Computed values

Task: estimate the HSE06 ΔSCF on r2SCAN+rVV10 geometries result for a surface Ga atom (bonded to 3 N, and to S of the adsorbate; 0.1 Å below the adsorbate-free surface's top heavy atom) beside intact adsorbed EtSH on bare GaN(10-10) (coverage 1.01 per nm²) (remark: its lab check passed, but had no case like this; at best metastable, as a reacted form is lower).
Answer: binding energy offset of the gallium 2p3/2 photoemission peak from the substrate's own peak 0.42 eV

Task: estimate the HSE06 ΔSCF on r2SCAN+rVV10 geometries result for a surface Ga atom (bonded to 3 O, and to Cl of the adsorbate; 0.3 Å below the adsorbate-free surface's top heavy atom; one of 5 alike) beside reacted TaCl5 (split into Cl4Ta (on Ga and O) and Cl (on Ga)) on bare β-Ga2O3(010) (coverage 0.73 per nm²) (remark: its lab check passed, but had no case like this; the surface is metastable, as it has a lower form; other products may be lower).
Answer: binding energy offset of the gallium 2p3/2 photoemission peak from the substrate's own peak 0.26 eV